{"formula": "D019 La3Al", "case": "(0001) surface, film thickness 13.4 Å", "xc": "DFT (r2SCAN)", "remark": "doubtful", "density of states within about 0.2 eV of the Fermi energy [states/eV per atom]": 1.041}